{"compound": "CaCo2Zn9", "space_group": "I4_1/amd, no. 141", "method": "r2SCAN", "3d-projected local density of states at the Fermi level per eV per calcium atom": 0.49, "3d-projected local density of states at the Fermi level per eV per cobalt atom": 0.95, "3d-projected local density of states at the Fermi level per eV per zinc atom": 0.009}
{"compound": "AmOI", "space_group": "P4/nmm, no. 129", "method": "r2SCAN+rVV10", "6d-projected local density of states at the Fermi level per eV per americium atom": 0.035, "5f-projected local density of states at the Fermi level per eV per americium atom": 0.72, "2p-projected local density of states at the Fermi level per eV per oxygen atom": 0.10, "5p-projected local density of states at the Fermi level per eV per iodine atom": 0.037}